First-principles data

one HF molecule on suspended single-layer h-BN with a tetravacancy (one N plus its three neighbors) whose 6 edge atoms are substituted with O by transition-state theory on RPBE-D3(0) on r2SCAN+rVV10 geometries (remark: not checked against measurements; rough, by a factor of ten or more; no tunnelling) => log10 of the number of permeation-barrier crossings per pore per second from feed gas at 1 bar and 25 °C -2.3, log10 of the number of permeation-barrier crossings per pore per second from feed gas at 1 bar and 400 °C 2.0
single CH4 molecule on suspended graphene with a one-ring hexavacancy whose 6 edge carbons are substituted by oxygen by transition-state theory on rev-vdW-DF2 on r2SCAN+rVV10 geometries (remark: not checked against measurements; rough, by a factor of ten or more; no tunnelling) => log10 of the number of permeation-barrier crossings per pore per second from feed gas at 1 bar and 25 °C -9.6, log10 of the number of permeation-barrier crossings per pore per second from feed gas at 1 bar and 400 °C -0.7
single Ar atom on free-standing nanoporous graphene (one hexagon of six C atoms removed, 6 pore-edge atoms substituted by N) by transition-state theory on RPBE-D3(0) on r2SCAN+rVV10 geometries (remark: not checked against measurements; rough, by a factor of ten or more; no tunnelling) => log10 of the number of permeation-barrier crossings per pore per second from feed gas at 1 bar and 25 °C -9.7, log10 of the number of permeation-barrier crossings per pore per second from feed gas at 1 bar and 400 °C -0.9
single CO2 molecule on a pristine freestanding hexagonal SiO2 bilayer by transition-state theory on r2SCAN+rVV10 (remark: not checked against measurements; rough, by a factor of ten or more; no tunnelling) => log10 of the number of permeation-barrier crossings per pore per second from feed gas at 1 bar and 25 °C -5.3, log10(A/s⁻¹) for barrier crossing through the sheet, per pore, from the gas at 1 bar and 25 °C 3.5, log10 of the number of permeation-barrier crossings per pore per second from feed gas at 1 bar and 400 °C 0.2, log10(A/s⁻¹) for barrier crossing through the sheet, per pore, from the gas at 1 bar and 400 °C 4.1